First-principles data

r²SCAN with spin-orbit coupling gives Cd2GeSiAs4 in I-4, No. 82 a split-off energy of the valence edge in r2SCAN of 0.302 eV, a spin splitting at the valence edge in r2SCAN of 7 meV, a Rashba coefficient of the valence edge in r2SCAN of 0.33 eV Å, a share of the valence edge's spins on one axis in r2SCAN of 50 % and a spin splitting at the conduction edge in r2SCAN of 0.000 meV.
r²SCAN with spin-orbit coupling gives TaRhSn in F-43m a split-off energy of the valence edge in r2SCAN of 0.075 eV, a spin splitting at the valence edge in r2SCAN of 0.000 meV, a Rashba coefficient of the valence edge in r2SCAN of 0.00 eV Å, a spin splitting at the conduction edge in r2SCAN of 0.000 meV and a Rashba coefficient of the conduction edge in r2SCAN of 0.04 eV Å.
r²SCAN with spin-orbit coupling predicts that half-Heusler TiRhSb has a split-off energy of the valence edge in r2SCAN of 0.135 eV, a spin splitting at the valence edge in r2SCAN of 0.000 meV, a spin splitting at the conduction edge in r2SCAN of 0.000 meV, a Rashba coefficient of the conduction edge in r2SCAN of 0.01 eV Å and a valley splitting of the valence edge in r2SCAN of 0.000 meV.
r²SCAN with spin-orbit coupling predicts that ThPtSn in F-43m has a split-off energy of the valence edge in r2SCAN of 0.561 eV, a spin splitting at the valence edge in r2SCAN of 592 meV, a spin splitting at the conduction edge in r2SCAN of 1 meV and a valley splitting of the valence edge in r2SCAN of 592 meV.
r²SCAN with spin-orbit coupling gives HfSe2S in P21/m a split-off energy of the valence edge in r2SCAN of 0.156 eV, a spin splitting at the valence edge in r2SCAN of 0.000 meV, a Rashba coefficient of the valence edge in r2SCAN of 0.00 eV Å, a spin splitting at the conduction edge in r2SCAN of 0.000 meV and a Rashba coefficient of the conduction edge in r2SCAN of 0.00 eV Å.
r²SCAN with spin-orbit coupling gives chalcopyrite-type BeSiP2 a split-off energy of the valence edge in r2SCAN of 0.058 eV, a spin splitting at the valence edge in r2SCAN of 0.000 meV, a Rashba coefficient of the valence edge in r2SCAN of 0.00 eV Å, a spin splitting at the conduction edge in r2SCAN of 0.000 meV and a Rashba coefficient of the conduction edge in r2SCAN of 0.01 eV Å.
r²SCAN with spin-orbit coupling gives LiScZr2Se6 in P-31m, No. 162 a split-off energy of the valence edge in r2SCAN of 0.449 eV, a spin splitting at the valence edge in r2SCAN of 0.000 meV, a Rashba coefficient of the valence edge in r2SCAN of 0.00 eV Å, a spin splitting at the conduction edge in r2SCAN of 0.000 meV and a Rashba coefficient of the conduction edge in r2SCAN of 0.00 eV Å.
r²SCAN with spin-orbit coupling gives ZnBeSe2 in I-42d a split-off energy of the valence edge in r2SCAN of 0.400 eV, a spin splitting at the valence edge in r2SCAN of 1 meV, a Rashba coefficient of the valence edge in r2SCAN of 0.07 eV Å, a share of the valence edge's spins on one axis in r2SCAN of 50 % and an overall share of the valence edge's spins on one axis in r2SCAN of 50 %.
r²SCAN with spin-orbit coupling gives Rb2NiBr6 in Fm-3m, No. 225 a split-off energy of the valence edge in r2SCAN of 0.282 eV, a spin splitting at the valence edge in r2SCAN of 0.000 meV, a Rashba coefficient of the valence edge in r2SCAN of 0.00 eV Å, a spin splitting at the conduction edge in r2SCAN of 0.000 meV and a Rashba coefficient of the conduction edge in r2SCAN of 0.00 eV Å.
r²SCAN with spin-orbit coupling gives ZrIrSb in F-43m, No. 216 a split-off energy of the valence edge in r2SCAN of 0.634 eV, a spin splitting at the valence edge in r2SCAN of 1 meV, a spin splitting at the conduction edge in r2SCAN of 0.000 meV, a Rashba coefficient of the conduction edge in r2SCAN of 0.03 eV Å and a valley splitting of the valence edge in r2SCAN of 0.000 meV.
r²SCAN with spin-orbit coupling predicts that K2PdBr6 in Fm-3m has a split-off energy of the valence edge in r2SCAN of 0.283 eV, a spin splitting at the valence edge in r2SCAN of 0.000 meV, a Rashba coefficient of the valence edge in r2SCAN of 0.00 eV Å, a spin splitting at the conduction edge in r2SCAN of 0.000 meV and a Rashba coefficient of the conduction edge in r2SCAN of 0.00 eV Å.
r²SCAN with spin-orbit coupling gives chalcopyrite lithium aluminum telluride a split-off energy of the valence edge in r2SCAN of 0.831 eV, a spin splitting at the valence edge in r2SCAN of 6 meV, a Rashba coefficient of the valence edge in r2SCAN of 0.21 eV Å, a share of the valence edge's spins on one axis in r2SCAN of 50 % and an overall share of the valence edge's spins on one axis in r2SCAN of 50 %.